NaBeAs in P4/nmm / PET-OMat-S+D3(BJ) (machine-learned potential) / lowest optical phonon frequency at Γ (imaginary shown as negative) 104.1 1/cm / Tr(κL)/3 at 300 K 9.798 W/m-K / lattice thermal conductivity perpendicular to the c axis at 300 K 12.46 W/m-K / c-axis lattice thermal conductivity at 300 K 4.472 W/m-K / directionally averaged lattice thermal conductivity at 300 K without isotope scattering 9.798 W/m-K
Hf2Se6Sn in P-3m1 / HSE06+D3 / lowest optical phonon frequency at Γ (imaginary shown as negative) 13.90 1/cm
GdScO3 in Pnma / HISS / lowest optical phonon frequency at Γ (imaginary shown as negative) 85.96 1/cm
InN3Sc2 in Immm / PET-OMat-S (machine-learned potential) / lowest optical phonon frequency at Γ (imaginary shown as negative) 137.4 1/cm / Tr(κL)/3 at 300 K 11.38 W/m-K / directionally averaged lattice thermal conductivity at 300 K without isotope scattering 11.39 W/m-K
Ac4N2Te3 in C2/m / r²SCAN / lowest optical phonon frequency at Γ (imaginary shown as negative) 48.05 1/cm / ε∞ (isotropic average) 7.082 / n_avg (long-wavelength limit, mean over directions) 2.661
Ba2HgNi in R3m / r²SCAN / lowest optical phonon frequency at Γ (imaginary shown as negative) 42.64 1/cm
TaRhNi4 in F-43m, +0.75% biaxial strain in the (001) plane / SevenNet-0 (machine-learned potential) / lowest optical phonon frequency at Γ (imaginary shown as negative) -34.41 1/cm
Mo2Ta5 in R-3m / PET-OMat-S (machine-learned potential) / lowest optical phonon frequency at Γ (imaginary shown as negative) 106.2 1/cm
ordered TaZrGe0.5Si0.5 in P4mm / PET-MAD-S 1.6 (machine-learned potential) / lowest optical phonon frequency at Γ (imaginary shown as negative) 69.70 1/cm
HNaTe in P21/m / r²SCAN / lowest optical phonon frequency at Γ (imaginary shown as negative) 35.55 1/cm
Ba3MgO in Pm-3m / r²SCAN / lowest optical phonon frequency at Γ (imaginary shown as negative) 47.33 1/cm
Li2MgZnAs2 in P-4m2 / GGA-PBEsol / lowest optical phonon frequency at Γ (imaginary shown as negative) 100.4 1/cm
MgNZr3 in Pmmm, -1.2% uniaxial strain along [100] / GGA-PBEsol / lowest optical phonon frequency at Γ (imaginary shown as negative) 128.4 1/cm
ordered Mg2.5Cd0.5Zn2Sn in I4/mmm, +0.8% biaxial strain in the (001) plane / GGA-PBEsol / lowest optical phonon frequency at Γ (imaginary shown as negative) 29.61 1/cm
ZrSn2S2Se4 in P3m1, -2.4% uniaxial strain along [0001] / HSE06+D3(BJ) / lowest optical phonon frequency at Γ (imaginary shown as negative) 29.38 1/cm
LiYCu4 in F-43m / HSE / lowest optical phonon frequency at Γ (imaginary shown as negative) 116.0 1/cm